First-principles data

Formula  Case  Method  Remark  log10 of the surface reaction rate constant relative to the adsorbed state, k in s⁻¹, T = 250 °C
β-Si3N4(0001) surface with 6.0 Cl atoms and 6.0 NH groups per nm²  reaction N-H* + HfCp(NMe2)3 → N-Hf(C5H5)(NMe2)2* + HNMe2 (HfCp(NMe2)3 = (cyclopentadienyl)tris(dimethylamido)hafnium), lateral cell area 1.50 nm², under 10 Pa of gas  transition-state theory on ωB97M-V//r2SCAN+rVV10  r2SCAN+rVV10 missed its lab check on sticking probabilities; a higher saddle may lie on the way; an unconfirmed saddle; an upper limit; with estimated vibrations  -24.0
Cu2O(100) with 5.6 bridging OH per nm² (a model of copper's native oxide), carrying the product of Mo(cht)(CO)3 → Mo(cht)(CO)2* + CO  reaction Mo(cht)(CO)2* + H2 → MoH(CO)2(cht·H)*, 1.43 nm² cell, gas at 10 Pa  transition-state theory on rev-vdW-DF2//r2SCAN+rVV10  not checked against measurements; the reference surface relaxed to a lower form; with estimated vibrations  0.3
amorphous HfO2 with 6.7 OH per nm²  reaction O-H* + Hf(NMe2)4 → O-Hf(NMe2)3* + HNMe2 (Hf(NMe2)4 = tetrakis(dimethylamido)hafnium) at a full inhibitor layer of 1-octanethiol (bound by OctSH + OH* → C8H17S* + H2O; 4.2 per nm²), 1.19 nm² cell, gas at 10 Pa  transition-state theory on ωB97M-V//r2SCAN+rVV10  not checked against measurements; from a constrained structure, not a true saddle; one patch of a glass that a learned potential made; with estimated vibrations  -37.7
dried non-crystalline SiO2 featuring exposed, strained Si sites and free OH groups at an areal density of 1.4 nm⁻²  reaction HfCl4 → HfCl3* + Cl*, lateral cell area 1.45 nm², under 10 Pa of gas  transition-state theory on rev-vdW-DF2//r2SCAN+rVV10  this method missed its lab check on sticking probabilities; one patch of a glass that a learned potential made; other bonds change too; the slab has a lower form; with estimated vibrations  3.2
bare W(110) surface  reaction [C8H17S]* + HfCl4 → Cl* + [C8H17S]HfCl3 at a full inhibitor layer of 1-octanethiol (bound by OctSH → C8H17S* + ½ H2; 6.1 per nm²), lateral cell area 1.48 nm², under 10 Pa of gas  transition-state theory on optB88-vdW//r2SCAN+rVV10  not checked against measurements; from a constrained structure, not a true saddle; the top may be a constrained point on the way into the layer; with estimated vibrations  -42.3
distorted bare cubic TaN(100) surface  reaction MoO2(acac)2 → C10H13MoO6* + H* (by C-H scission, with the H going to the surface's N; MoO2(acac)2 = bis(acetylacetonato)dioxomolybdenum), lateral cell area 1.54 nm², under 10 Pa of gas  transition-state theory on rev-vdW-DF2//r2SCAN+rVV10  this method missed its lab check on sticking probabilities; a structure isn't fully relaxed; crowded by its periodic images; its electronic state is in doubt; other bonds change too; the adsorbed molecule has a nearly broken bond; the ideal slab's distortion is peculiar to this cell; with estimated vibrations  3.5
Co native oxide surface model: wurtzite CoO(0001), 5.7 OH/nm², all bridging  reaction O-H* + Ru(cymene)(chd) → O-Ru(chd)(cymene·H)* (Ru(cymene)(chd) = (1,3-cyclohexadiene)(p-cymene)ruthenium), lateral cell area 1.40 nm², under 10 Pa of gas  transition-state theory on rev-vdW-DF2//r2SCAN+rVV10  this method missed its lab check on sticking probabilities; a lower path may exist; this method nearly closes the oxide's gap; with estimated vibrations  -3.5
bare Cu(110) surface  reaction HfCl4 → HfCl3* + Cl* at a full inhibitor layer of butanethiol (bound by BuSH → C4H9S* + ½ H2; 5.6 per nm²), less one molecule per cell,, lateral cell area 1.08 nm², under 10 Pa of gas  transition-state theory on optB88-vdW//r2SCAN+rVV10  not checked against measurements; from a constrained structure, not a true saddle; the inhibitors move aside, over an unknown barrier; the top may be a constrained point on the way into the layer; with estimated vibrations  -1.0
wurtzite ZnO(0001) surface hydroxylated with 5.6 OH/nm² at bridging sites  reaction HfCl4 → HfCl3* + Cl* at a full inhibitor layer of (dimethylamino)trimethylsilane (bound by SiMe3(NMe2) + H* → SiC3H9* + C2H7N; 2.8 per nm²), lateral cell area 1.44 nm², under 10 Pa of gas  transition-state theory on rev-vdW-DF2//r2SCAN+rVV10  not checked against measurements; the polar slab has an unscreened field; with estimated vibrations  -0.9
hydroxylated monoclinic ZrO2(-111), with 4.5 bridging OH per nm², carrying the product of Ru(chd)(CO)3 → Ru(chd)(CO)2* + CO  reaction Ru(chd)(CO)2* + H2 → RuH(CO)2(chd·H)*, lateral cell area 1.33 nm², under 10 Pa of gas  transition-state theory on rev-vdW-DF2//r2SCAN+rVV10  not checked against measurements; other bonds change too; the adsorbed and transition states count from slightly different forms of the surface; the reference surface relaxed to a lower form; the saddle may be that of another motion; with estimated vibrations  4.6
bare Mo(110)  reaction Ru(tmm)(CO)3 → Ru(tmm)(CO)2* + CO* (Ru(tmm)(CO)3 = tricarbonyl(trimethylenemethane)ruthenium) at a full inhibitor layer of bis(dimethylamino)dimethylsilane (bound by SiMe2(NMe2)2 → SiC6H17N2* + ½ H2; 2.0 per nm²), 1.54 nm² cell, gas at 10 Pa  transition-state theory on r2SCAN+rVV10  not checked against measurements; from a constrained structure, not a true saddle; the inhibitors move aside, over an unknown barrier; the rate leaves out the wait in a deeper state, so may be far too fast; the top may be a constrained point on the way into the layer; with estimated vibrations  10.2
amorphous Al2O3 film surface with an areal OH density of 7.2/nm²  reaction O-[C3H9Si]* + InMe3 → O-InMe2* + [C3H9Si]Me (InMe3 = trimethylindium) at a full inhibitor layer of (dimethylamino)trimethylsilane (bound by SiMe3(NMe2) + H* → SiC3H9* + C2H7N; 2.7 per nm²), less one molecule per cell,, lateral cell area 1.11 nm², under 10 Pa of gas  transition-state theory on HSE06-D3(BJ)//r2SCAN+rVV10  not checked against measurements; its electronic state is in doubt; one patch of a glass that a learned potential made; the slab has a lower form; with estimated vibrations  -22.9
bare Ru(0001) surface  reaction Ru(tmm)(CO)3 → Ru(tmm)(CO)2* + CO* (Ru(tmm)(CO)3 = tricarbonyl(trimethylenemethane)ruthenium) at a full inhibitor layer of octylphosphonic acid (bound by OctPO3H2 → PC8H18O3* + ½ H2; 5.7 per nm²), lateral cell area 1.57 nm², under 10 Pa of gas  transition-state theory on optB88-vdW//r2SCAN+rVV10  not checked against measurements; a surface atom is drawn up, over an unknown barrier; an inhibitor lifts off the surface, over an unknown barrier; from a constrained structure, not a true saddle; includes a rearrangement of the surface; other bonds change too; the top may be a constrained point on the way into the layer; with estimated vibrations  -58.0
amorphous WO3, OH coverage 4.1 nm⁻² (native WOx model)  reaction O-H* + HfCl4 → O-HfCl3* + HCl at a full inhibitor layer of butylphosphonic acid (bound by BuPO3H2 + OH* → PC4H10O3* + H2O; 1.4 per nm²), lateral cell area 1.46 nm², under 10 Pa of gas  transition-state theory on HSE06-D3(BJ)//r2SCAN+rVV10  not checked against measurements; one patch of a glass that a learned potential made; with estimated vibrations  5.8
amorphous Ta2O5 at an OH density of 4.7 per nm² on which Ru(cymene)(chd) has bound as O-Ru(cymene)(chd·H)* by taking H from a surface O-H*  reaction Ru(cymene)(chd·H)* + H2 → RuH(cymene)(chd·H)* + H* (with that H on an atom that held the fragment), lateral cell area 1.27 nm², under 10 Pa of gas  transition-state theory on HSE06-D3(BJ)//r2SCAN+rVV10  not checked against measurements; a lower path may exist; one patch of a glass that a learned potential made; the slab has a lower form; with estimated vibrations  1.9
bare Co(0001) surface  reaction [C4H10O3P]* + Ru(tmm)(CO)3 → [C4H10O3P]Ru(tmm)(CO)2* + CO (Ru(tmm)(CO)3 = tricarbonyl(trimethylenemethane)ruthenium) at a full inhibitor layer of butylphosphonic acid (bound by BuPO3H2 → PC4H10O3* + ½ H2; 5.4 per nm²), less one molecule per cell,, lateral cell area 1.47 nm², under 10 Pa of gas  transition-state theory on rev-vdW-DF2//r2SCAN+rVV10  not checked against measurements; an unconfirmed saddle; the top may be a constrained point on the way into the layer; with estimated vibrations  -21.5
OH-terminated a-MoO3 (4.1 OH/nm²) as a model for molybdenum native oxide  reaction [C5H4N]H* + Ru(EtCp)2 → [C5H4N]Ru(EtCp)* + EtCpH (Ru(EtCp)2 = bis(ethylcyclopentadienyl)ruthenium) at a full inhibitor layer of pyridine (bound by pyridine → C5H4N* + H*; 2.0 per nm²), less one molecule per cell,, lateral cell area 1.46 nm², under 10 Pa of gas  transition-state theory on optB88-vdW//r2SCAN+rVV10  not checked against measurements; a structure isn't fully relaxed; from a constrained structure, not a true saddle; one patch of a glass that a learned potential made; with estimated vibrations  -15.8
hydroxylated rutile SnO2(110), with 4.7 terminal OH and 4.7 bridging OH per nm²  reaction O-H* + HfCp(NMe2)3 → O-Hf(NMe2)3* + CpH (with further changes of bonds; HfCp(NMe2)3 = (cyclopentadienyl)tris(dimethylamido)hafnium), 1.29 nm² cell, gas at 10 Pa  transition-state theory on optB88-vdW//r2SCAN+rVV10  r2SCAN+rVV10 missed its lab check on sticking probabilities; a higher saddle may lie on the way; a lower path may exist; an electron probably moves on adsorption; sensitive to the slab's thickness; with estimated vibrations  1.1
bare Rh(111) surface  reaction Hf(NMe2)4 → C8H23HfN4* + H* (by C-H scission; Hf(NMe2)4 = tetrakis(dimethylamido)hafnium) at a full inhibitor layer of aniline (bound by aniline → C6H6N* + ½ H2; 3.0 per nm²), lateral cell area 0.99 nm², under 10 Pa of gas  transition-state theory on rev-vdW-DF2//r2SCAN+rVV10  not checked against measurements; its electronic state is in doubt; r2SCAN+rVV10's magnetism here may be an artefact; with estimated vibrations  -0.7
Si(110) surface with each topmost Si atom capped by one hydrogen atom  reaction MoCl5 → MoCl4* + Cl* (opening one of the surface's Si-Si bonds), lateral cell area 1.25 nm², under 10 Pa of gas  transition-state theory on optB88-vdW//r2SCAN+rVV10  r2SCAN+rVV10 missed its lab check on sticking probabilities; a higher saddle may lie on the way; a spin crossing wasn't calculated; other bonds change too; with estimated vibrations  -1.2
bare NiAl(110)  reaction Hf(NEtMe)4 → Hf(NEtMe)3* + NEtMe* (Hf(NEtMe)4 = tetrakis(ethylmethylamido)hafnium), 0.92 nm² cell, gas at 10 Pa  transition-state theory on rev-vdW-DF2//r2SCAN+rVV10  this method missed its lab check on sticking probabilities; crowded by its periodic images  7.5
bare Pt(111) surface  reaction [C2H3O2]* + Hf(NMe2)4 → NMe2* + [C2H3O2]Hf(NMe2)3* (Hf(NMe2)4 = tetrakis(dimethylamido)hafnium) at a full inhibitor layer of acetic acid (bound by AcOH → C2H3O2* + ½ H2; 7.2 per nm²), less one molecule per cell,, lateral cell area 1.67 nm², under 10 Pa of gas  transition-state theory on rev-vdW-DF2//r2SCAN+rVV10  not checked against measurements; from a constrained structure, not a true saddle; with estimated vibrations  -23.4
Si0.5Ge0.5(100)-(2×1), with one H on each dimer atom  reaction Ge-H* + Si3H8 → Ge-SiH2(SiH3)* + SiH4, 1.22 nm² cell, gas at 10 Pa  transition-state theory on HSE06-D3(BJ)//r2SCAN+rVV10  r2SCAN+rVV10 missed its lab check on sticking probabilities; one random arrangement of the alloy; with estimated vibrations  -6.6
TiN(100) (clean surface)  reaction Mo(CO)6 → Mo(CO)5* + CO* at a full inhibitor layer of octylphosphonic acid (bound by OctPO3H2 → PC8H18O3* + ½ H2; 5.0 per nm²), less one molecule per cell,, lateral cell area 1.78 nm², under 10 Pa of gas  transition-state theory on rev-vdW-DF2//r2SCAN+rVV10  not checked against measurements; a surface atom is drawn up, over an unknown barrier; from a constrained structure, not a true saddle; its electronic state is in doubt; with estimated vibrations  -58.4
Ge(100)-(2×1) with H-Ge-Ge-H surface dimers (one H per dimer atom)  reaction Ge-H* + Si2H6 → Ge-SiH3* + SiH4, lateral cell area 1.28 nm², under 10 Pa of gas  transition-state theory on rev-vdW-DF2//r2SCAN+rVV10  this method missed its lab check on sticking probabilities; other bonds change too; with estimated vibrations  -3.7
AlN(0001), with NH2 on three in four of the top Al atoms and NH3 on the rest, carrying the product of N-H* + MoOCl4 → N-MoOCl3* + HCl  reaction MoOCl3* + H2 → MoHCl3(OH)*, 1.00 nm² cell, gas at 10 Pa  transition-state theory on ωB97M-V//r2SCAN+rVV10  not checked against measurements; the polar slab has an unscreened field; the precursor's own reaction is doubtful; with estimated vibrations  -10.0
disordered RuO2 layer on Ru(0001), with 3.8 OH per nm² (a model of ruthenium's native oxide)  reaction O-H* + Mo(NtBu)2(NMe2)2 → O-Mo(NtBu)(NHtBu)(NMe2)2* (Mo(NtBu)2(NMe2)2 = bis(tert-butylimido)bis(dimethylamido)molybdenum), 1.57 nm² cell, gas at 10 Pa  transition-state theory on optB88-vdW//r2SCAN+rVV10  r2SCAN+rVV10 missed its lab check on sticking probabilities; a structure isn't fully relaxed; includes a change of the surface's moments; its electronic state is in doubt; one patch of a glass that a learned potential made; with estimated vibrations  4.9